Computed values

the gas-phase dissociation MoCl(OEt) → MoCl + OEt | B2GP-PLYP-D3(BJ)//ωB97X-D3(BJ) (remark: not checked against measurements; a structure keeps a stray imaginary mode) | BDE(0 K) 3.69 eV
gas-phase reaction Sn(dmap)2 → Sn(dmap) + dmap, dmap: 1-dimethylamino-2-propoxo | a collision-limit estimate on ωB97M-V//PBE0-D3(BJ) (remark: not checked against measurements) | upper bound on log10(k∞/s⁻¹) at 200 °C -22.2 | upper bound on log10(k∞/s⁻¹) at 300 °C -14.6 | upper bound on log10(k∞/s⁻¹) at 400 °C -9.2
reaction Mo(O)H⁺(g) → MoH⁺(g) + O(g) | ωB97M-V//ωB97X-D3(BJ) (remark: not checked against measurements) | ΔE_diss(0 K) 5.42 eV
gaseous 4-NCC6H4NH2, name: 4-aminobenzonitrile | PBE0-D3(BJ)//ωB97X-D3(BJ) (remark: this method's mean absolute error is over its lab check's limit; more diffuse functions might bind the anion more; the ion is at best metastable; a dipole-bound anion wouldn't show in this basis) | AEA -0.14 eV